Task: estimate the r²SCAN result for a Ga atom (bonded to 5 O; 3.30 Å from the defect) at an O vacancy (charge 0; the missing O was bonded to 3 In; nearest metals In at 1.7 Å, In at 1.9 Å, In at 2.3 Å, In at 3.1 Å and Ga at 3.3 Å) in amorphous InGaZnO_x (In/Ga/Zn molar ratio 2/1/1) (remark: such values missed their lab check; a learned potential made the glass).
Answer: quadrupole interaction constant C_Q of the ⁷¹Ga nucleus 15.1 MHz and electric-field-gradient (EFG) asymmetry η 0.51